Calculated properties

According to r2SCAN+rVV10, antipolar Pbca ZrO2 co-doped with 12.5% V on the cation sublattice and 6.25% N on the anion sublattice (fully relaxed, single Zr28V4O60N4 SQS) (remark: not checked against measurements) has a shortest edge length of the pseudo-cubic unit cell of 4.989 Å, an intermediate pseudocubic lattice constant of 5.060 Å and a largest pseudocubic lattice parameter of 5.220 Å.

According to rev-vdW-DF2, the reaction COH* → OH* + C* on Al/Co-terminated CoAl(110) (remark: not checked against measurements) has a ΔE_rxn (species adsorbed separately) of -0.38 eV.

According to HSE06, V_O in amorphous In-Si-Zn-O (In:Si:Zn = 3:1:2 at. ratio) (mean of 4 O sites, each with 2 In + 2 Zn nearest neighbours) (remark: a learned potential made the glass; not checked against measurements) has a minimum activation energy for a single vacancy jump, charge state +2 of 0.93 eV.

At the HISS level, the Fe_Ga–N_i pair in wurtzite gallium(III) nitride (M_tot = 3 μ_B at q = +1, M_tot = 4 μ_B at q = 0, metastable state at q = +1) (remark: may be a broken-symmetry spin state; such values missed their lab check) shows a vertical optical emission energy, conduction band to defect, charge +1 before capture of 1.48 eV, a vertical electron photoionization energy of the defect in charge state 0 of 2.83 eV, a vertical optical emission energy, defect to valence band, charge 0 before capture of 1.23 eV and a vertical photoionization energy for hole emission from charge state +1 of 2.58 eV.

According to optB88-vdW on rev-vdW-DF2 geometries, an ordered monolayer of the phosphonic acid C10H6F17O3P (R-PO(OH)2 → RPO3* + H2, R = 1H,1H,2H,2H-perfluorodecyl) on bare Co(0001) substrate (2.72 molecules/nm², 1 per cell) (remark: this kind of calculation missed its lab check; such changes were mostly too negative; noisy by about 0.05 eV) has a work function difference (coated minus uncoated) of 0.74 eV.

According to LAK ΔSCF on r2SCAN geometries, an In atom (neighbours O at 2.14, 2.15, 2.17, 2.21 and 2.21 Å; H at 1.87 Å; nearest metal Ga at 3.08 Å; 1.87 Å from the defect) at an O vacancy holding one H (charge +1; as H on metal; the missing O was bonded to 2 In and 1 Ga; nearest metals In at 1.9 Å, In at 2.1 Å, Ga at 2.7 Å, Ga at 3.1 Å and Ga at 3.4 Å) in amorphous In-Ga-Zn oxide (In:Ga:Zn = 3:2:1) (remark: not checked against measurements; a learned potential made the glass; without the cell's charged background, about 0.2 eV higher per unit of positive charge) has a XPS chemical shift ΔE_b of the In 3d level relative to its mean in the defect-free film of -0.14 eV.

According to r2SCAN+rVV10//rev-vdW-DF2, Pt(111) with adsorbed SiF (remark: the same calculation in rev-vdW-DF2 missed its lab check) has a formation energy relative to HF(g), SiH4(g) and H2(g) of -3.87 eV.

At the ωB97M-V/C-PCM//B3LYP-D4 level, the reaction in water with H2O2 and Si(OH)3(OAs(OH)2) as reactants and Si(OH)3(OOH) and As(OH)3 as products (pure water as a continuum only, non-dissociated solutes at 1 mol/L) (remark: checked against only a few measurements) shows a ΔG at 25 °C of 16.2 kJ mol⁻¹.

According to rev-vdW-DF2, H loss from SiH3N(CH3)2* to give SiH2N(CH3)2* and H* on the Si-terminated (112) facet of tetragonal-phase MoSi2 already carrying 5.6 I adatoms per nm² (1.24 nm² surface supercell) (remark: the surface itself rearranges; the layer rearranges into a higher form than its reference, and a lower one may exist; the search may have missed a lower arrangement of the layer) has a Si-H separation at the saddle point for the dissociating bond of 1.62 Å, a magnitude of the imaginary frequency at the transition state in the rigid-slab approximation of 114 cm-1, a q_ads(TS), net Bader charge of -0.17 e and a zero-point vibrational energy correction to the forward reaction barrier of -0.05 eV.

According to r2SCAN+rVV10, a T-phase (P4mm) PbZr0.5Ti0.5O3 (001) layer between two grounded Ir (001) contacts (16 cation planes thick, ending in (Zr,Ti)O2 below and PbO above, ordered alloy, fcc Ir strained to fit the film, abrupt single-domain model, polarized toward the top interface, planes counted from the interface that the polarization points away from) (remark: not checked against measurements) has an average atoms-in-molecules (AIM) charge per cation in cation layer 1 of 2.37 e, an average atoms-in-molecules (AIM) charge per cation in cation layer 2 of 1.40 e, an average atoms-in-molecules (AIM) charge per cation in cation layer 3 of 2.45 e, an average atoms-in-molecules (AIM) charge per cation in cation layer 4 of 1.40 e, an average atoms-in-molecules (AIM) charge per cation in cation layer 5 of 2.45 e and an average atoms-in-molecules (AIM) charge per cation in cation layer 6 of 1.40 e.

At the r²SCAN level, a Ga atom (bonded to 4 O; 3.47 Å from the defect) at interstitial H (charge -1; as H on metal; nearest metals Ga at 1.5 Å, Zn at 2.1 Å, Ga at 2.7 Å, Zn at 2.9 Å and Ga at 3.1 Å) in amorphous Ga-Zn-O with Ga:Zn = 1:1 (remark: not checked against measurements; a learned potential made the glass; usually not the lowest form at this charge; includes a lasting rearrangement of the glass; without the cell's charged background, about 0.2 eV higher per unit of positive charge; with the core hole its sign may differ) shows a Ga 1s binding energy shift in the initial-state approximation, relative to the Ga mean in the pristine film of -0.45 eV and an initial-state Ga 1s core-level shift (CLS) from the same atom's binding energy in the pristine structure of -0.11 eV.

At the PBEsol ΔSCF on HSE06 geometries level, a C atom (bonded to 1 H at 1.09 Å and 3 Si at 1.85 to 1.86 Å; bonded to the added H; 3.9 Å into the 4H-SiC from the interface at the Si face (0001) of 4H-SiC) at a Si vacancy with added 2 H (charge -2; 3.4 Å into the 4H-SiC from the interface at the Si face (0001) of 4H-SiC) in a stack of SiO2/4H-SiC stack with (0001) and (000-1) interfaces (remark: atoms' shifts narrowly missed their lab check; one small model of the interface) shows a XPS binding-energy shift of C 1s from the same atom's defect-free value of -0.95 eV, an initial-state part of the defect-induced C 1s BE shift (same atom, with vs. without the defect) of -1.22 eV and a final-state term of ΔE_B(C 1s) relative to the same atom in the defect-free model of 0.27 eV.

According to RPBE//rev-vdW-DF2, the decomposition of surface-bound IrF6 to surface-bound IrF5 and F on Si-terminated IrSi(011) (b < a < c) bearing an I precoverage of 7.6 per nm² (1.57 nm² surface supercell) (remark: the layer rearranges into a higher form than its reference, and a lower one may exist; the clean surface's value is doubtful) has a change in transition-state energy from the clean surface, with both energies relative to the gas of 2.77 eV.

According to HISS, Cu_Ti in antiferrodistortive STO (total spin moment of 0 μB in the +1 charge state and 1 μB in the 0 charge state) (remark: a lower electronic state was found; depends on the cell's size; may include a distortion of the host itself; such values missed their lab check) has an emission linewidth at 0 K for electron capture by the +1 charge state of 0.62 eV.

According to DD-PBE0 on HSE06 geometries, the Mg_Si–S_O pair in alpha-quartz silicon dioxide in P3221, trigonal (charge +1, spin 1/2, about C1 symmetry, nucleus: O with 2 Si at 1.61 to 1.64 Å, 3.01 Å from the atom with the most spin) (remark: this charge is never the stable one) has an isotropic hyperfine interaction with the oxygen-17 nucleus of -13.7 MHz, an A_dip(¹⁷O) (A∥ = A_iso + 2A_dip) of -2.05 MHz, a nuclear quadrupole coupling constant of ¹⁷O of -5.95 MHz and an atomic spin population (Voronoi partitioning) of 0.014 electrons.

At the r²SCAN level, a Zn atom (bonded to 4 O; 2.86 Å from the defect) at interstitial H (charge -1; as H on metal; nearest metals Ga at 1.6 Å, Zn at 2.4 Å, Ga at 2.8 Å, Zn at 2.9 Å and Ga at 3.0 Å) in amorphous oxide with a metal composition of In:Ga:Zn = 1:4:1 (remark: such values missed their lab check; a learned potential made the glass; usually not the lowest form at this charge) shows a zinc-67 quadrupolar coupling C_Q of 20.2 MHz and an EFG asymmetry parameter η of 0.43.